* Ba6SnO8 in Fm-3m: WC Poisson's ratio (Hill) 0.285, polycrystalline longitudinal sound velocity 4.820 km/s, polycrystalline transverse sound velocity 2.644 km/s, Θ$_D$ (elastic) 319.9 K
* SiF4 in I-43m: vdW-DF2 Poisson's ratio (Hill) 0.317
* PtCo$_2$Pd in P3m1, #156: PBEsol Poisson's ratio (Hill) 0.321, polycrystalline longitudinal sound velocity 5.198 km/s, polycrystalline transverse sound velocity 2.666 km/s, Θ$_D$ (elastic) 379.1 K
* MoCr4Ga in F-43m: PBEsol Poisson's ratio (Hill) 0.316, polycrystalline longitudinal sound velocity 6.746 km/s, polycrystalline transverse sound velocity 3.497 km/s, Θ$_D$ (elastic) 503.0 K
* NaCuSe in P63/mmc: PBEsol (remark: doubtful) Poisson's ratio (Hill) 0.279, polycrystalline transverse sound velocity 2.216 km/s, Θ$_D$ (elastic) 271.6 K
* Cr3Sn in Pm-3n: LDA Poisson's ratio (Hill) 0.325, polycrystalline longitudinal sound velocity 6.344 km/s, polycrystalline transverse sound velocity 3.228 km/s, Θ$_D$ (elastic) 458.9 K
* Ti$_6$PtIn in Pm$\bar{3}$, #200: HSE06 Poisson's ratio (Hill) 0.299, polycrystalline longitudinal sound velocity 5.639 km/s, polycrystalline transverse sound velocity 3.018 km/s, Θ$_D$ (elastic) 392.5 K
* TaPd12 in Im-3: PBEsol Poisson's ratio (Hill) 0.380, polycrystalline longitudinal sound velocity 4.557 km/s, polycrystalline transverse sound velocity 2.004 km/s, Θ$_D$ (elastic) 271.6 K
* AlSe$_2$ in P1, #1: PBEsol Poisson's ratio (Hill) 0.228, polycrystalline longitudinal sound velocity 3.529 km/s, polycrystalline transverse sound velocity 2.094 km/s, Θ$_D$ (elastic) 240.2 K
* Ti$_3$Sn in Pm$\bar{3}$m, #221: r²SCAN Poisson's ratio (Hill) 0.319
* TiIr5 in F-43m, on the lattice of TiCo5: r²SCAN Poisson's ratio (Hill) 0.358, polycrystalline longitudinal sound velocity 7.323 km/s, polycrystalline transverse sound velocity 3.442 km/s, Θ$_D$ (elastic) 506.5 K
* Rb$_2$TaBr$_6$ in Fm$\bar{3}$m, #225: WC Poisson's ratio (Hill) 0.272, polycrystalline longitudinal sound velocity 2.310 km/s, polycrystalline transverse sound velocity 1.294 km/s, Θ$_D$ (elastic) 136.0 K